Simulation summary

Task: estimate the r2SCAN+rVV10 result for C$_{28}$H$_{28}$N$_{2}$Ni$_{2}$O$_{14}$ in P$\bar{1}$, no. 2.
Answer: electron density of states mass 21 m_e, effective density of conduction states at 300 K 2.3e+21 per cm³, distance to the next conduction band of its spin 0.85 eV, hole density of states mass 21 m_e, effective density of valence states at 300 K 2.4e+21 per cm³ and distance to the next valence band of its spin 0.05 eV

Q: What does DFT-r2SCAN give for Sc3TiRu4 in R-3m?
A: The unscreened plasma energy of free electrons is 6.38 eV, the lowest plasmon is 11.21 eV, the sunlight absorbed by an opaque piece is 42 %, the daylight through a 10 nm film is 23 %, the width of hyperbolic range is 0.00 eV and the mean interband ε2 from 800 to 2500 nm is 11.

Task: estimate the DFT-r2SCAN result for K2Am2Ti3O10 in Fmm2.
Answer: site moments (Am) 5.60 μB

Task: estimate the r2SCAN+U result for ZnMn$_{2}$GeO$_{6}$ in R3, no. 146.
Answer: electrons per atom (filled shells, Zn 3d) 9.9, band centre from the valence band top (filled shells, Zn 3d) -5.79 eV, electrons per atom (filled shells, Mn 3d) 5.0, band centre from the valence band top (filled shells, Mn 3d) -3.83 eV, electrons per atom (filled shells, Ge 4s) 0.6 and band centre from the valence band top (filled shells, Ge 4s) -8.75 eV

Task: estimate the r2SCAN+rVV10 shifted to the HSE06 gap result for TaNbS$_{4}$ in Pm, no. 6.
Answer: refractive index at long wavelengths 4.43, electronic permittivity 19.6, refractive index at 589 nm 2.83, birefringence at long wavelengths 2.168, birefringence at 589 nm 0.646 and onset of direct absorption at 1 per μm 0.65 eV

Q: What does r2SCAN shifted to the HSE06 gap give for MgAuF$_{5}$ in P$\bar{1}$, no. 2?
A: The refractive index at 589 nm (at 46° from a) is 1.45, the refractive index at 589 nm (nearly perpendicular to the ab plane) is 1.69 and the refractive index at 589 nm (at 27° from b) is 1.71.

Task: estimate the r2SCAN+rVV10 result for K$_{3}$TlBi$_{2}$Se$_{6}$ in C2/m, no. 12.
Answer: mean Bader charge (K) 0.79 e, mean Bader charge (Tl) 0.88 e, mean Bader charge (Bi) 1.19 e and mean Bader charge (Se) -0.94 e

Q: What does r2SCAN + SOC give for VFeB in Cmcm, no. 63?
A: The bound on the energy product is 127 kJ/m³ and the spin magnetisation is 0.80 T.

Q: What does DFT-r2SCAN give for Sc$_{3}$Mg$_{2}$Zn$_{2}$ in C2/m, no. 12?
A: The mean Bader basin volume (Sc) is 15.9 Å³, the mean Bader basin volume (Mg) is 14.9 Å³ and the mean Bader basin volume (Zn) is 32.4 Å³.

Q: What does DFT-r2SCAN give for SrAlIrO6 in P312?
A: The density is 5.64 g/cm³.

Task: estimate the DFT-r2SCAN result for Hf$_{2}$Rh$_{3}$ in C2/m, no. 12.
Answer: absorption of a small sphere in water (400 to 700 nm) 12 μm²/μm³ and absorption of a small sphere in water (700 to 1350 nm) 4.5 μm²/μm³

Q: What does DFT-HSE06 give for NaInSn$_{2}$Br$_{8}$ in P2/m, no. 10?
A: The computed least direct gap is 2.28 eV, the computed band gap with spin-orbit coupling is 2.13 eV and the computed least direct gap with spin-orbit coupling is 2.26 eV.

Q: What does DFT-r2SCAN give for LaCu$_{2}$Al in P6$_{3}$/mmc, no. 194?
A: The bulk modulus is 78 GPa.

Task: estimate the DFT-r2SCAN result for VNiRuRh in Pmmm, no. 47.
Answer: nearest neighbours (Ni–Rh) 2.56 Å and nearest neighbours (V–Ru) 2.56 Å

Task: estimate the DFT-r2SCAN result for Zr$_{5}$NiPb$_{3}$ in P6$_{3}$/mcm, no. 193.
Answer: mean interband ε2 from 800 to 2500 nm 29

Q: What does DFT-HSE06 give for Ac$_{3}$FeO$_{6}$ in Cmc2$_{1}$, no. 36?
A: The sizes of the largest moments within atomic spheres (Fe) is 3.78 μB and the sizes of the largest moments within atomic spheres (O) is 0.20 μB.